DFT results

We ran ωB97M-V/SMD//B3LYP-D4 on the aqueous oxidation of the Ge-Si bond of GeH(OH)2-SiH3 (a cluster model of SiGe) by H2O2 with HF (3 further explicit waters, etchant at 1 mol/L, its parts already together, multistep oxidation) (remark: this method missed its lab check; the change with temperature is unreliable; B3LYP-D4 and ωB97M-V disagree, so the saddle may be misplaced; ωB97M-V's barriers for Ge and SiGe are far above those from measured etch rates) and found that its effective activation Gibbs energy at 80 °C (maximum rise above the lowest preceding minimum, reactants included) is 83.4 kJ mol⁻¹ and its log10 of the Eyring rate constant per bond (s⁻¹) at 80 °C and 1 M preassociated etchant is 0.5.
When Mo–O bond cleavage in MoO2(OH)-OMoO2OH (a cluster model of MoO3) by F⁻ in aqueous solution (1 further explicit water, etchant at 1 mol/L, a path on which the metal first binds the new group) is calculated with ωB97M-V/SMD//B3LYP-D4 (remark: this method missed its lab check; the change with temperature is unreliable; the metal has fewer neighbors than in many solids, so may react far more easily than its film; the metal may hold too few waters; with so few waters the barrier may be far off; ωB97M-V's barriers on metals are below measured ones; forms with a further bridge, which can be much lower, were left out), the effective activation Gibbs energy at 80 °C (maximum rise above the lowest preceding minimum, reactants included) is 40.8 kJ mol⁻¹ and the lg(k/s⁻¹) per bond from Eyring theory at 80 °C and c(etchant) = 1 mol/L is 6.8.
We ran ωB97M-V/SMD//B3LYP-D4 on Si-O scission by OH⁻(aq) in Si(C2H5)(CH3)2-OSiH3 (silylated oxide/low-k cluster model) (3 further explicit waters, etchant at 1 mol/L, associative path) (remark: this method missed its lab check; the change with temperature is unreliable) and found that its effective activation Gibbs energy at 80 °C (maximum rise above the lowest preceding minimum, reactants included) is 81.2 kJ mol⁻¹ and its lg(k/s⁻¹) per bond from Eyring theory at 80 °C and c(etchant) = 1 mol/L is 0.9.
We ran ωB97M-V/SMD//B3LYP-D4 on the aqueous cleavage of the Zr-O bond of Zr(OH)2F-OZr(OH)3 (a cluster model of ZrO2) by H3PO4 (3 further explicit waters, etchant at 1 mol/L, a path on which the metal first binds the new group) (remark: this method missed its lab check; the change with temperature is unreliable; the metal has fewer neighbors than in many solids, so may react far more easily than its film; the metal may hold too few waters; ωB97M-V's barriers on metals are below measured ones; forms with a further bridge, which can be much lower, were left out) and found that its ΔG‡ at 80 °C (maximum rise in G from the reactants or any prior on- or off-path minimum) is 50.0 kJ mol⁻¹, its lg(k/s⁻¹) per bond from Eyring theory at 80 °C and c(etchant) = 1 mol/L is 5.5, its ΔG‡ at 160 °C (maximum rise in G from the reactants or any prior on- or off-path minimum) is 50.9 kJ mol⁻¹ and its lg(k/s⁻¹) per bond from Eyring theory at 160 °C and c(etchant) = 1 mol/L is 6.8.
When the aqueous cleavage of the Sn-O bond of Sn(OH)3-OZn(OH)(H2O)2 (a cluster model of an oxide of In, Ga, Zn or Sn, such as IGZO or ITO) by acid hydrolysis with H3O⁺ (3 further explicit waters, etchant at 1 mol/L, hydrolysis) is calculated with ωB97M-V/SMD//B3LYP-D4 (remark: this method missed its lab check; the change with temperature is unreliable; the metal has fewer neighbors than in many solids, so may react far more easily than its film; the metal may hold too few waters; ωB97M-V's barriers on metals are below measured ones; forms with a further bridge, which can be much lower, were left out), the effective activation Gibbs energy at 80 °C (maximum rise above the lowest preceding minimum, reactants included) is 54.9 kJ mol⁻¹, the lg(k/s⁻¹) per bond from Eyring theory at 80 °C and c(etchant) = 1 mol/L is 4.7, the effective activation Gibbs energy at 160 °C (maximum rise above the lowest preceding minimum, reactants included) is 57.3 kJ mol⁻¹ and the lg(k/s⁻¹) per bond from Eyring theory at 160 °C and c(etchant) = 1 mol/L is 6.0.
We ran ωB97M-V/SMD//B3LYP-D4 on water-induced Si–O bond scission in aqueous Si(OH)2F-OSiH3 (a molecular model of SiO2) (6 further explicit waters, in pure water, associative path) (remark: this method missed its lab check; the change with temperature is unreliable) and found that its effective activation Gibbs energy at 80 °C (maximum rise above the lowest preceding minimum, reactants included) is 59.0 kJ mol⁻¹, its log₁₀(k_TST/s⁻¹) per bond (pure H₂O, 80 °C) is 4.1, its effective activation Gibbs energy at 160 °C (maximum rise above the lowest preceding minimum, reactants included) is 76.3 kJ mol⁻¹ and its log₁₀(k_TST/s⁻¹) per bond (pure H₂O, 160 °C) is 3.8.
When Si(NHSiH3)(NH2)2-NHSiH3 + HO2⁻ (O-O intact) in aqueous solution, Si-N bond cleavage (silicon nitride cluster model) (3 further explicit waters, etchant at 1 mol/L, associative path) is calculated with ωB97M-V/SMD//B3LYP-D4 (remark: this method missed its lab check; the change with temperature is unreliable; ωB97M-V's Si-N barriers are far below those from measured etch rates), the effective activation Gibbs energy at 80 °C (maximum rise above the lowest preceding minimum, reactants included) is 68.9 kJ mol⁻¹ and the lg(k/s⁻¹) per bond from Eyring theory at 80 °C and c(etchant) = 1 mol/L is 2.7.
When the aqueous cleavage of the Si-N bond of SiF3-NHCH3 (a cluster model of SiCN) by HF2⁻ (3 further explicit waters, etchant at 1 mol/L, associative path) is calculated with ωB97M-V/SMD//B3LYP-D4 (remark: this method missed its lab check; the change with temperature is unreliable; ωB97M-V's Si-N barriers are far below those from measured etch rates), the effective activation Gibbs energy at 80 °C (maximum rise above the lowest preceding minimum, reactants included) is 58.9 kJ mol⁻¹ and the lg(k/s⁻¹) per bond from Eyring theory at 80 °C and c(etchant) = 1 mol/L is 4.2.
When aqueous acid attack by H3O⁺ on cluster-modeled SiO2 (SiF3-OSiH3) with hydrolytic Si-O bond rupture (6 further explicit waters, etchant at 1 mol/L, associative path) is calculated with ωB97M-V/SMD//B3LYP-D4 (remark: this method missed its lab check; the change with temperature is unreliable; rough, as its top isn't a saddle; probably too high, as the hydronium must stay beside the bond), the effective activation Gibbs energy at 80 °C (maximum rise above the lowest preceding minimum, reactants included) is 53.2 kJ mol⁻¹, the lg(k/s⁻¹) per bond from Eyring theory at 80 °C and c(etchant) = 1 mol/L is 5.0, the effective activation Gibbs energy at 160 °C (maximum rise above the lowest preceding minimum, reactants included) is 68.7 kJ mol⁻¹ and the lg(k/s⁻¹) per bond from Eyring theory at 160 °C and c(etchant) = 1 mol/L is 4.7.
We ran ωB97M-V/SMD//B3LYP-D4 on SiF3–NHBH2 + H2O (aqueous Si–N cleavage assisted by H3PO4, SiBN cluster model) (3 further explicit waters, etchant at 1 mol/L, associative path) (remark: this method missed its lab check; the change with temperature is unreliable; ωB97M-V's Si-N barriers are far below those from measured etch rates) and found that its effective activation Gibbs energy at 80 °C (maximum rise above the lowest preceding minimum, reactants included) is 80.4 kJ mol⁻¹, its lg(k/s⁻¹) per bond from Eyring theory at 80 °C and c(etchant) = 1 mol/L is 1.0, its effective activation Gibbs energy at 160 °C (maximum rise above the lowest preceding minimum, reactants included) is 98.0 kJ mol⁻¹ and its lg(k/s⁻¹) per bond from Eyring theory at 160 °C and c(etchant) = 1 mol/L is 1.1.
We ran ωB97M-V/SMD//B3LYP-D4 on aqueous Si-Sn oxidation by CH3CO3H (SiGeSn cluster model: SiH3-SnH3) (3 further explicit waters, etchant at 1 mol/L, multistep oxidation) (remark: this method missed its lab check; the change with temperature is unreliable) and found that its effective activation Gibbs energy at 80 °C (maximum rise above the lowest preceding minimum, reactants included) is 110.7 kJ mol⁻¹ and its lg(k/s⁻¹) per bond from Eyring theory at 80 °C and c(etchant) = 1 mol/L is -3.5.
When the reaction of the H2F3⁻ anion with Si(OSiH3)(OH)2–OH (model compound for SiO2) that cleaves the Si–O linkage in water (3 further explicit waters, etchant at 1 mol/L, associative path) is calculated with ωB97M-V/SMD//B3LYP-D4 (remark: this method missed its lab check; the change with temperature is unreliable), the effective activation Gibbs energy at 80 °C (maximum rise above the lowest preceding minimum, reactants included) is 56.3 kJ mol⁻¹ and the lg(k/s⁻¹) per bond from Eyring theory at 80 °C and c(etchant) = 1 mol/L is 4.5.
When the reaction of the HF2⁻ anion with TaO(OH)2–OTaO(OH)2 (model compound for Ta2O5) that cleaves the Ta–O linkage in water (1 further explicit water, etchant at 1 mol/L, a path on which the metal first binds the new group) is calculated with ωB97M-V/SMD//B3LYP-D4 (remark: this method missed its lab check; the change with temperature is unreliable; the metal has fewer neighbors than in many solids, so may react far more easily than its film; the metal may hold too few waters; with so few waters the barrier may be far off; ωB97M-V's barriers on metals are below measured ones; forms with a further bridge, which can be much lower, were left out), the effective activation Gibbs energy at 80 °C (maximum rise above the lowest preceding minimum, reactants included) is 61.2 kJ mol⁻¹ and the lg(k/s⁻¹) per bond from Eyring theory at 80 °C and c(etchant) = 1 mol/L is 3.8.
We ran ωB97M-V/SMD//B3LYP-D4 on neutral hydrolysis of the Hf–N bond of Hf(OH)3-NHHf(OH)3 (a model cluster for the oxidized hafnium nitride surface) in water (3 further explicit waters, in pure water, hydrolysis) (remark: this method missed its lab check; the change with temperature is unreliable; the metal has fewer neighbors than in many solids, so may react far more easily than its film; the metal may hold too few waters; ωB97M-V's barriers on metals are below measured ones; forms with a further bridge, which can be much lower, were left out) and found that its effective activation Gibbs energy at 80 °C (maximum rise above the lowest preceding minimum, reactants included) is 70.7 kJ mol⁻¹, its log₁₀(k_TST/s⁻¹) per bond (pure H₂O, 80 °C) is 2.4, its effective activation Gibbs energy at 160 °C (maximum rise above the lowest preceding minimum, reactants included) is 73.8 kJ mol⁻¹ and its log₁₀(k_TST/s⁻¹) per bond (pure H₂O, 160 °C) is 4.1.
When the aqueous cleavage of the Si-N bond of Si(NH2)2F-N(SiH3)2 (a cluster model of silicon nitride) by HO2⁻ (keeping its O-O bond) (3 further explicit waters, etchant at 1 mol/L, associative path) is calculated with ωB97M-V/SMD//B3LYP-D4 (remark: this method missed its lab check; the change with temperature is unreliable; probably overstates the barrier, as another protonated group would leave first; ωB97M-V's Si-N barriers are far below those from measured etch rates), the effective activation Gibbs energy at 80 °C (maximum rise above the lowest preceding minimum, reactants included) is 76.6 kJ mol⁻¹ and the lg(k/s⁻¹) per bond from Eyring theory at 80 °C and c(etchant) = 1 mol/L is 1.5.
We ran ωB97M-V/SMD//B3LYP-D4 on aqueous Ge-O scission with H3PO4 as the etching species (Ge(OH)3-OGe(OH)3 cluster for GeO2) (4 further explicit waters, etchant at 1 mol/L, associative path) (remark: this method missed its lab check; the change with temperature is unreliable) and found that its effective activation Gibbs energy at 80 °C (maximum rise above the lowest preceding minimum, reactants included) is 48.4 kJ mol⁻¹, its lg(k/s⁻¹) per bond from Eyring theory at 80 °C and c(etchant) = 1 mol/L is 5.7, its effective activation Gibbs energy at 160 °C (maximum rise above the lowest preceding minimum, reactants included) is 69.1 kJ mol⁻¹ and its lg(k/s⁻¹) per bond from Eyring theory at 160 °C and c(etchant) = 1 mol/L is 4.6.